Simulation summary

PdPt5B3 [C2/m] | r²SCAN | interband ε2 (0.5 eV): 21 | interband ε2 (0.75 eV): 10 | interband ε2 (1 eV): 7.9 | interband ε2 (1.25 eV): 12 | interband ε2 (1.5 eV): 17 | interband ε2 (2 eV): 16
trigonal Rh7Pt2 [P-31m, No. 162] | r²SCAN | interband ε2 (0.5 eV): 132 | interband ε2 (0.75 eV): 75 | interband ε2 (1 eV): 61 | interband ε2 (1.25 eV): 50 | interband ε2 (1.5 eV): 42 | interband ε2 (2 eV): 29
hexagonal La2Ni7Al12 [P-6, No. 174] | r²SCAN | interband ε2 (0.5 eV): 64 | interband ε2 (0.75 eV): 53 | interband ε2 (1 eV): 36 | interband ε2 (1.25 eV): 25 | interband ε2 (1.5 eV): 24 | interband ε2 (2 eV): 20
ZrNb4Mn5 [P4/mmm] | r²SCAN | interband ε2 (3 eV): 22 | interband ε2 (5 eV): 14
orthorhombic BaAg2O3 [Pmmn, No. 59] | r²SCAN | interband ε2 (3 eV): 1.9 | interband ε2 (5 eV): 2.9
monoclinic Sr2CaLaTe4 [P2/m, No. 10] | r2SCAN+rVV10 | interband ε2 (3 eV): 1.5 | interband ε2 (5 eV): 6.9
tetragonal Ti5TaOs4 [P4/mmm, No. 123] | r²SCAN | interband ε2 (3 eV): 32 | interband ε2 (5 eV): 15
monoclinic Sc2MgHfP4 [P2/m, No. 10] | r²SCAN | interband ε2 (3 eV): 11 | interband ε2 (5 eV): 9.6
hexagonal Sc4GeC2S [P-6m2, No. 187] | r²SCAN | interband ε2 (3 eV): 9.6 | interband ε2 (5 eV): 8.6
hexagonal Fe6ZnGe [P-6m2, No. 187] | r²SCAN | interband ε2 (3 eV): 14 | interband ε2 (5 eV): 6.6
SrNi3Zn9 [C2/m] | r²SCAN | interband ε2 (0.5 eV): 117 | interband ε2 (0.75 eV): 58 | interband ε2 (1 eV): 36 | interband ε2 (1.25 eV): 26 | interband ε2 (1.5 eV): 20 | interband ε2 (2 eV): 19
tetragonal NaGaPo2 [I4/mcm, No. 140] | r2SCAN+rVV10 | interband ε2 (0.5 eV): 0.03 | interband ε2 (0.75 eV): 0.04 | interband ε2 (1 eV): 0.08 | interband ε2 (1.25 eV): 0.41 | interband ε2 (1.5 eV): 4.9 | interband ε2 (2 eV): 14
tetragonal Nb5Te4 [I4/m, No. 87] | r²SCAN | interband ε2 (3 eV): 13 | interband ε2 (5 eV): 9.8
Y2ZnGa3 [Imm2] | r²SCAN | interband ε2 (3 eV): 14 | interband ε2 (5 eV): 9.3
PtIn3Ga3Ge2 [P-62m] | r²SCAN | interband ε2 (0.5 eV): 148 | interband ε2 (0.75 eV): 102 | interband ε2 (1 eV): 86 | interband ε2 (1.25 eV): 76 | interband ε2 (1.5 eV): 50 | interband ε2 (2 eV): 34
tetragonal Mg4Au5Sb [P4/mmm, No. 123] | r²SCAN | interband ε2 (0.5 eV): 129 | interband ε2 (0.75 eV): 99 | interband ε2 (1 eV): 70 | interband ε2 (1.25 eV): 39 | interband ε2 (1.5 eV): 32 | interband ε2 (2 eV): 17
tetragonal Mg2PdAu4Zn [P4/mmm, No. 123] | r²SCAN | interband ε2 (0.5 eV): 77 | interband ε2 (0.75 eV): 42 | interband ε2 (1 eV): 20 | interband ε2 (1.25 eV): 14 | interband ε2 (1.5 eV): 11 | interband ε2 (2 eV): 11
monoclinic Ga5Al [P21/m, No. 11] | r²SCAN | interband ε2 (0.5 eV): 86 | interband ε2 (0.75 eV): 51 | interband ε2 (1 eV): 62 | interband ε2 (1.25 eV): 53 | interband ε2 (1.5 eV): 44 | interband ε2 (2 eV): 49
hexagonal RhPtZn4Si2 [P-6m2, No. 187] | r²SCAN | interband ε2 (0.5 eV): 26 | interband ε2 (0.75 eV): 9.9 | interband ε2 (1 eV): 5.8 | interband ε2 (1.25 eV): 8.8 | interband ε2 (1.5 eV): 11 | interband ε2 (2 eV): 14
tetragonal Mg4Ga2N [I41/amd, No. 141] | r²SCAN | interband ε2 (3 eV): 17 | interband ε2 (5 eV): 5.9
tetragonal BaIn2Bi [P4/mmm, No. 123] | r2SCAN+rVV10 | interband ε2 (0.5 eV): 83 | interband ε2 (0.75 eV): 72 | interband ε2 (1 eV): 49 | interband ε2 (1.25 eV): 27 | interband ε2 (1.5 eV): 23 | interband ε2 (2 eV): 16
monoclinic PdAu3Zn2 [C2/m, No. 12] | r²SCAN | interband ε2 (3 eV): 6.9 | interband ε2 (5 eV): 5.0
monoclinic Ca2AuGa2 [C2/m, No. 12] | r²SCAN | interband ε2 (3 eV): 6.7 | interband ε2 (5 eV): 5.8
orthorhombic Zr2As2SeS [Imm2, No. 44] | r²SCAN | interband ε2 (0.5 eV): 21 | interband ε2 (0.75 eV): 12 | interband ε2 (1 eV): 8.8 | interband ε2 (1.25 eV): 8.2 | interband ε2 (1.5 eV): 9.8 | interband ε2 (2 eV): 16